Computed values

crystal  symmetry  system  functional  remark  result
SO2 on clean monoclinic HfO2(-111)  -  intact molecule, surface coverage 0.76 nm^-2  r²SCAN+rVV10  -  deformation energy of the surface 1.96 eV; deformation energy of the adsorbate 0.52 eV; interaction energy of the deformed adsorbate and surface -4.95 eV; nonlocal dispersion term of the adsorption energy -0.32 eV; zero-point energy change on adsorption 0.08 eV; highest harmonic wavenumber of the adsorbate 986 cm-1
gaseous PtOCl2(CO)  -  -  r²SCAN-D4//ωB97X-D3(BJ)  the singlet is spin-contaminated, so the true gap may be twice this; strong spin-orbit coupling is left out  energy of the singlet relative to the triplet 32.0 kJ/mol
W(110), with half a layer of O in threefold hollows (2×1)  -  reaction BuSH → SBu* + H* (by S-H scission, with the H going to the surface's O; BuSH = butanethiol), 1.13 nm² cell  optB88-vdW//r²SCAN+rVV10  not checked against measurements  reaction energy (from the separated reactants to the adsorbed products) -1.45 eV
clean molybdenum (110) surface  -  reaction [C4H9S]* + GaCl3 → Cl* + [C4H9S]GaCl2* at a full inhibitor layer of butanethiol (bound by BuSH → C4H9S* + ½ H2; 5.9 per nm²), 1.54 nm² supercell  optB88-vdW//r²SCAN+rVV10  not checked against measurements  reaction energy (from the separated reactants to the adsorbed products) -0.78 eV; reaction energy (from the separated reactants to the separated products) 1.23 eV
TiI4(g) + 4 SiH3N(CH3)2(g) → TiSi2(s) + 4 CH3NCH2(g) + 2 SiI2(g) + 8 H2(g)  -  -  RPBE//rev-vdW-DF2  this method missed its lab check, putting depositions too far uphill  electronic reaction energy 7.50 eV; reaction free energy with each gas at 1 bar (200 °C) 1.02 eV; reaction free energy with each gas at 1 bar (300 °C) -0.12 eV; reaction free energy with each gas at 1 bar (400 °C) -1.27 eV
gas-phase dissociative electron attachment e⁻ + InMe2(NHMe) → InMe(NHMe) + CH3⁻  -  -  CCSD(T)//ωB97X-D3(BJ)  not checked against measurements  thermochemical threshold energy at 0 K 2.68 eV
Pt(111) at a terrace loading of 0.9 Cl/nm²  -  etch step *Pt + *Cl → PtCl(g) (the Pt is an adatom, and takes Cl from the terrace), 1.07 nm² surface cell  r²SCAN+rVV10  not checked against measurements; its electronic state is in doubt; the saddle may be that of another motion  activation barrier 0.22 eV; reverse barrier (from the adsorbed products) 0.58 eV
adlayer of RuCp on Al-terminated RuAl(100)  -  surface cell area 1.61 nm²  rev-vdW-DF2  a forced packing, past saturation  work function (5.0 per nm²) 4.08 eV; mean Bader charge per adsorbate (5.0 per nm²) -1.30 e
hydrogen-free a-SiOC containing 9 at.% carbon (Si42C10O64 cell)  -  reaction Si-O + HCl → Si-Cl + H-O of one molecule with one Si-O bond, one typical bond, r = 1.66 Å, θ(Si–O–Si) = 129°, nearest neighbors of attacked Si: 3 O and 1 C, of leaving O: 2 Si  transition-state theory on r²SCAN+rVV10  not checked against measurements; the glass is a bond-switching model; no tunnelling or back reaction  log10 of the prefactor in s⁻¹ (including the zero-point term, 25 °C) 11.0; log10 of the rate constant in s⁻¹ (once the molecule is beside the bond, 400 °C) -5.3; log10 of the rate per bond in s⁻¹ (in equilibrium with the gas at 1 bar, 400 °C) -8.9; log10 of the prefactor in s⁻¹ (including the zero-point term, 400 °C) 11.2; log10 of the rate constant in s⁻¹ (once the molecule is beside the bond, 900 °C) 1.7; log10 of the rate per bond in s⁻¹ (in equilibrium with the gas at 1 bar, 900 °C) -3.0
hydrogen-passivated silicon (110) surface outside the reaction site  -  reaction Al(CH3)3(g) → Al(CH3)2* + CH3* (dissociative adsorption) at two bonded surface atoms (bare Si and bare Si), 1.25 nm² surface cell  HSE06-D3(BJ)//r²SCAN+rVV10  r2SCAN+rVV10 missed its lab check on barriers; a barrierless path may exist; the saddle may be that of another motion  activation barrier (from the adsorbed state) 0.00 eV; transition-state energy (relative to the separated reactants) -0.90 eV; reverse barrier 1.91 eV
amorphous In-Ga-Zn oxide (In:Ga:Zn = 1:3:6)  -  O atom (bonded to 1 In, 1 Ga and 1 Zn; 3.16 Å from the defect) at an O vacancy (charge 0; the missing O was bonded to 4 Zn; nearest metals Zn at 1.6 Å, Zn at 1.7 Å, Zn at 1.8 Å, Zn at 1.9 Å and Zn at 2.7 Å)  r2SCAN meta-GGA  not checked against measurements; a learned potential made the glass; with the core hole its sign may differ  initial-state O 1s binding-energy shift (relative to its element's mean in the defect-free film) -0.18 eV; initial-state O 1s binding-energy shift (relative to the same atom without the defect) 0.06 eV
non-crystalline InGaZnO4  -  In atom (with a share of the trapped electrons; neighbours O at 2.19, 2.33, 2.37 and 2.40 Å; nearest metal Zn at 2.68 Å; 2.04 Å from the defect) at an O vacancy holding one H (charge -1; as H on metal; the missing O was bonded to 1 In, 1 Ga and 2 Zn; nearest metals Ga at 2.0 Å, In at 2.1 Å, Zn at 2.3 Å, Zn at 2.4 Å and In at 3.6 Å)  r2SCAN meta-GGA  not checked against measurements; a learned potential made the glass; it may ionize in a larger cell; metals trap two of the electrons, and in HSE06 such forms are almost never as stable as charge +1; without the cell's charged background, about 0.2 eV higher per unit of positive charge; with the core hole its sign may differ  initial-state In 1s binding-energy shift (relative to its element's mean in the defect-free film) 0.23 eV; initial-state In 1s binding-energy shift (relative to the same atom without the defect) 0.09 eV
thermal ALD cycle WOCl4 → purge → SiH3CH3 → purge for WSi2 on Si-terminated WSi2(112) of the tetragonal phase  -  doses: 10 Pa for 2 s then 100 Pa for 10 s, with 5 s purges  a mean-field microkinetic model on rev-vdW-DF2 (worse than guessing on published processes)  this model missed its lab check; some by-products' volatility is assumed; saturation is unsure, as dense layers rebuild the surface; no growth of WSi2, with solid C favoured; that may be false, as this functional puts deposition too far uphill; not yet steady  net Si growth per cycle (200 °C) 0.00 atoms/nm²; net W growth per cycle (200 °C) 0.013 atoms/nm²
La-Mg-Ir compound La4MgIr  F-43m, #216  r2SCAN-optimized geometry  LAK + Boltzmann transport with a constant mean free path  the same calculation in r2SCAN missed its lab check  apparent carrier density from the size of the mean Hall coefficient at 295 K 3.73 ×10²² cm⁻³; Hall mobility at 295 K per nm of mean free path 0.379 cm²/(V s)
sapphire (alumina)  -  Mn at an interstitial site (Mn_i)  r2SCAN meta-GGA  a lower state may be missing  local moment on the Mn atom (charge +3, in its PAW sphere) 1.86 μB; local moment on the Mn atom (charge +2, in its PAW sphere) 0.93 μB
splitting of adsorbed SiBr4 into adsorbed SiBr3 and one bromine adatom on the silicon-terminated (210) face of TiSi (axis lengths b < c < a)  -  -  harmonic transition-state theory on r²SCAN+rVV10//rev-vdW-DF2  the same calculation in rev-vdW-DF2 missed its lab check on barriers; the saddle is mainly another motion than the bond's breaking  log10 of the forward rate constant in s⁻¹ (200 °C) 10.4; log10 of the forward rate constant in s⁻¹ (300 °C) 10.7; log10 of the forward rate constant in s⁻¹ (400 °C) 11.0; log10 of the backward rate constant in s⁻¹ (300 °C, per site at unit coverages) -6.5; log10 of the reaction probability per collision from the gas (300 °C) -0.1
bare TiN(100) surface  -  reaction Mo(PhEt)2 → C16H19Mo* + H* (by C-H scission, on the surface's metal atoms; Mo(PhEt)2 = bis(ethylbenzene)molybdenum) at a full inhibitor layer of pyridine (bound by pyridine → C5H4N* + ½ H2; 4.5 per nm²), 1.78 nm² supercell  optB88-vdW//r²SCAN+rVV10  not checked against measurements; a structure isn't fully relaxed; other bonds change too; the inhibitors move aside, over an unknown barrier  reaction energy (from the separated reactants to the adsorbed products) 0.08 eV
reaction of SiH3N(CH3)2 with HI to form SiH2IN(CH3)2 and H2 in the gas phase  -  -  transition-state theory with Eckart tunneling on PBE0-D3(BJ)//ωB97X-D3(BJ)  the same calculation in ωB97M-V missed its lab check on rates  log10 of the rate constant in cm³ molecule⁻¹ s⁻¹ (100 °C, high-pressure limit) -26.1; log10 of the rate constant in cm³ molecule⁻¹ s⁻¹ (200 °C, high-pressure limit) -23.4; log10 of the rate constant in cm³ molecule⁻¹ s⁻¹ (300 °C, high-pressure limit) -21.6; log10 of the rate constant in cm³ molecule⁻¹ s⁻¹ (400 °C, high-pressure limit) -20.4
dissociative electron ionisation of an isolated FeCl(CO)2 molecule into FeCl(CO)⁺, neutral CO and 2 outgoing electrons  -  -  ωB97M-V//ωB97X-D3(BJ)  not checked against measurements; a ground state's spin is unsure  thermochemical threshold energy at 0 K 8.76 eV
tetragonal (P42/nmc) phase of HfO2 doped with Ca on 3.12% of cation sites, with 1.56% of the O sites vacant for charge compensation  -  relaxed lattice parameters and positions (zero stress), one Hf31CaO63 SQS, no configurational averaging  r2SCAN meta-GGA  the same calculation in r2SCAN+rVV10 missed its lab check; the tetragonal cell has distorted in this method  energy relative to the polar Pca21 phase 52.1 meV per formula unit
freestanding ZrO2 membrane with (011) faces and 8 cation layers, derived from the polar oIII polymorph (Pca2_1)  -  polar axis along c, 1×2 cell, F⁻ adsorption on the positive face and F-for-O substitution on the negative face, 3 of each per 76 Å² cell  r²SCAN+rVV10  not checked against measurements; it may have no barrier to the lower form; only metastable  mean bond length of O bound to 3 cations (at the polarization's negative face) 2.11 Å; mean Bader charge of O bound to 3 cations (at the polarization's negative face) -1.31 e
magnesium oxide (MgO)  Fm-3m, #225  F–B defect pair (FO–BMg), charge state +1, Cs symmetry  RPBE at r²SCAN's lattice  -  mean distance from B to 3 O neighbours (for the defect's B) 1.542 Å; bond length F-Mg (the shortest at the defect) 2.020 Å
bare Ru(0001)  -  reaction C2H5S* + H2 → EtSH + H* at a full inhibitor layer of ethanethiol (bound by EtSH → C2H5S* + ½ H2; 6.3 per nm²), 1.57 nm² cell  r²SCAN+rVV10  this method missed its lab check on layers' densities and losses  reaction energy (from the separated reactants to the adsorbed products) 0.17 eV; reaction energy (from the separated reactants to the separated products) 0.92 eV; desorption energy of the gaseous product 0.75 eV
amorphous phase of In-Ga-Zn-O with 4:1:1 cation stoichiometry  -  48 In atoms, pristine, quenched model 1  r2SCAN meta-GGA  not checked against measurements; a learned potential made the glass  standard deviation over atoms of the initial-state In 1s shift 0.29 eV; lowest initial-state In 1s binding-energy shift (relative to their mean) -0.62 eV; highest initial-state In 1s binding-energy shift (relative to their mean) 0.69 eV